Task: estimate the RPBE//rev-vdW-DF2 result for the reaction CCO* → C2* + O* on Mo(110) precovered with 10.7 O per nm² (1.12 nm² cell) (remark: not checked against measurements; the layer rearranges into a higher form than its reference, and a lower one may exist; the layer has a lower arrangement that the search missed).
Answer: reaction energy E_rxn, non-interacting separate adsorbates 0.67 eV

Q: What does rev-vdW-DF2//r²SCAN+rVV10 give for the reaction [C5H14NSi]* + HfCp(OMe)3 → OMe* + [C5H14NSi]Hf(C5H5)(OMe)2* (HfCp(OMe)3 = (cyclopentadienyl)trimethoxohafnium) at a full inhibitor layer of (dimethylamino)trimethylsilane (bound by SiMe3(NMe2) → SiC5H14N* + ½ H2; 1.9 per nm²) on bare Ru(0001) (1.57 nm² cell) (remark: not checked against measurements)?
A: The ΔE_rxn (separated reactants → adsorbed products) is 0.86 eV.